Computed values

| Compound | Space group | Case | Theory | Remark | Result |
|---|---|---|---|---|---|
| Cu11Zn4GeSe16 | R3m | wavelength: 555, thickness: 200 | r2SCAN, from the optical spectrum | - | plasma frequency of the Drude term 2.03 eV |
| Ag2WSe4 | I-42m | element: Ag | r2SCAN+rVV10, harmonic | - | one-dimensional root-mean-square displacement of silver at 298 K from r2SCAN 0.173 Å |
| Sr3PbSe2S2 | P4/mmm | start: r²SCAN, carriers: holes | G0W0 from r2SCAN | - | minimum directional hole effective mass (G₀W₀) 0.14 m_0; G0W0 hole effective mass along the heaviest direction 0.26 m_0; assured m*_DOS,h (G₀W₀) 0.16 m_0; Nv*K* (holes, G_0W_0) 0.9; assured hole complexity factor (G0W0) 0.9 |
| GaTiSbO6 | P42nm | - | r2SCAN+U | - | mass density 5.80 g/cc; energy above the lowest-energy combination of other phases 7 meV per atom |
| NaLiTlBi | F-43m | - | r2SCAN+rVV10 | - | magnetic moment per atom 0.00 μ_B/atom |
| In2Se2S | P61 | - | DD-RSH-CAM with spin-orbit coupling | - | calculated bandgap energy 2.42 eV |
| K8Bi3Ta5O24 | R-3m | - | HSE | - | E_form -2.10 eV atom⁻¹ |
| Mg3NbN3F | Pm-3m | - | r²SCAN | - | width of the transparency window above the lowest plasmon 1.38 eV; energy width of the hyperbolic regime 0.00 eV; C*ab 28; L* 28; color coordinate a* 22; b* -17 |
| Hf3(BO3)4 | I-43d | - | r²SCAN | - | mass density 5.85 g/cc; energy above the lowest-energy combination of other phases 221 meV per atom; atomisation energy per atom 7.04 eV atom⁻¹ |
| Tl3LaS3 | R-3 | - | r2SCAN+rVV10 | - | mass density 6.51 g/cc; energy above the lowest-energy combination of other phases 39 meV per atom; atomisation energy per atom 4.05 eV atom⁻¹ |
| Y2Sc3S6 | C2/m | - | r²SCAN | - | minimum plasma frequency over polarization directions 3.90 eV; Ep,mid/Ep,max of the three principal plasma energies 0.90; fraction of incident solar radiation absorbed by a flat surface 53 %; visible light transmittance of a film 200 nm thick 8 %; quasi-static Q_LSPR (−ε1/ε2) at 555 nm 0.00; reflectance at 555 nm 8 % |
| Rb4NaGaP2 | Ibam | - | GGA-PBEsol | - | mass density 2.52 g/cc; energy above the lowest-energy combination of other phases 45 meV per atom; density of states at the Fermi energy 0.28 per eV per atom |
| Ti2MoC2 | C2/m | - | r²SCAN | - | E_form -0.66 eV atom⁻¹ |
| Sc5GaGe2 | Cmcm | - | r²SCAN | - | modulus of rigidity (G) 69 GPa; tensile modulus 163 GPa |
| MgAuGa | Pnma | (112) surface | r²SCAN | - | surface energy σ 0.90 J m⁻² |
| (ClF2)(PF6) | Pcca | - | r2SCAN+rVV10 | - | magnetic moment per atom 0.00 μ_B/atom |
| Cu2HgSiTe4 | I-4 | - | r2SCAN's bands fitted to HSE06's (with spin-orbit coupling) | - | electronic band gap used (HSE06 hybrid functional, spin-orbit effects included) 0.82 eV |
| Mo8BS16Br3 | R32 | carriers: electrons, per-atom: 0.05 | r²SCAN | - | r2SCAN superconducting transition temperature at a doping of 0.05 electrons per atom 22.2 K; Tc (anisotropic, r2SCAN, 0.05 e⁻/atom doping) 21.8 K; r2SCAN λep at 0.05 e⁻/atom doping 2.04; logarithmic average phonon frequency ω_log at a doping of 0.05 electrons per atom in r2SCAN 10.9 meV |
| Ti6PbTe | Pm-3 | (221) surface | r2SCAN+rVV10 | - | surface energy σ 1.70 J m⁻² |
| Hg3ZnS4 | I-42m | - | HSE | - | calculated minimum direct band gap 0.98 eV |
| TiNi11Be8(115) surface | P4/mmm | spin-unpolarized | r²SCAN | - | surface energy σ 2.51 J m⁻² |
| ZnGa2GeN4 | I-4 | temperature: 300 | Boltzmann equation in PET-MAD, on a structure that the potential relaxed and DFT didn't | - | average κL at room temperature (MLIP, BTE) 85.44 W/m-K; lattice thermal conductivity along the most conductive direction at room temperature from the Boltzmann transport equation with a machine-learned potential 86.51 W/m-K; lattice thermal conductivity along the least conductive direction at room temperature (BTE, machine-learned potential) 83.29 W/m-K; ratio of κL along the most conductive direction to that along the least conductive at room temperature (Boltzmann transport, ML interatomic potential) 1.04; mean lattice contribution to the thermal conductivity at room temperature with all elements monoisotopic (Boltzmann equation, machine-learnt potential) 96.45 W/m-K; mean relative phonon linewidth at room temperature (BTE, machine-learning potential) 0.33 % |
| BaNi2F6 | P4/m | - | r2SCAN+U | - | E_form -2.92 eV atom⁻¹ |
| NaScTi2O6 | R-3 | - | PBE0 | without LO-TO splitting | top zone-centre optical mode 714 cm⁻¹ |